At the r²SCAN level, an In atom (bonded to 5 O; 3.42 Å from the defect) at an O vacancy (charge +2; the missing O was bonded to 3 In and 1 Zn; nearest metals In at 2.2 Å, In at 2.3 Å, Zn at 2.7 Å, In at 2.7 Å and In at 3.4 Å) in amorphous In-Zn-O with In:Zn = 5:1 (remark: such values missed their lab check, which had only other elements; a learned potential made the glass) shows a C_Q(¹¹⁵In) of 313 MHz and an asymmetry parameter η of the electric field gradient tensor of 0.37.